DFT results

compound  method  remark  log₁₀ of the forward rate constant kf (s⁻¹) at 200 °C  log₁₀ of the forward rate constant kf (s⁻¹) at 300 °C  log₁₀ of the forward rate constant kf (s⁻¹) at 400 °C  log10 of the reverse rate constant in s⁻¹ at 300 °C, per site at unit coverages
decomposition of adsorbed CH2OH to adsorbed CH2 and adsorbed OH on the Ru(10-11) surface  harmonic transition-state theory on optB88-vdW//rev-vdW-DF2  the same calculation in rev-vdW-DF2 missed its lab check on barriers  9.0  9.7  10.2  -1.3